DFT results

HfPbO4 (I41md); r2SCAN+rVV10 (remark: doubtful: the cell and its end members may not have kept one structure); mixing enthalpy with respect to P42/mnm PbO2 and P42/mnm HfO2 33.00 meV/atom